Calculated properties

Compound, Space group, Case, Theory, Calculated band gap [eV], experiment
Heusler HfPd2Sn, Fm-3m, -, HISS+SOC, 0.00, -
GaBrI2, C2/m, at 1.5 GPa, r²SCAN+D3(BJ), 2.71, -
triclinic MgGa₂Se₃Te, "P1, no. 1", "uniaxial [010] strain of +1.5%, laterally clamped", HSE, 2.53, -
Cu2GeS2Te, Cm, -, r²SCAN+SOC, 0.34, -
rhombohedral ordered In₀.₇₅Ga₀.₂₅Se, "R3m, no. 160", "uniaxial [11-20] strain of +1.6%, laterally clamped", HSE06+D3(BJ), 0.97, -
zinc-blende SiGe, F-43m, "+1% uniaxial strain along [110], other dimensions held", HSE, 1.08, "Si0.5Ge0.5 (alloy, amorphous): optical gap 1.43 eV (film, hydrogenated a-Si,Ge:H, about 50 at.% Ge, magnetron sputtered, Tauc plot)"
trigonal BeZn₂Se₂Te, "P3m1, no. 156", -, GGA-PBEsol, 1.33, -
monoclinic Cs₂Cd₂SSe₂, "C2/m, no. 12", +2% isotropic strain within the (100) plane, GW (G0W0@r²SCAN), 2.65, -